Calculated properties

r²SCAN predicts that the (116) surface of Nb2Tc [I4/mmm] has a workfunction of 3.74 eV.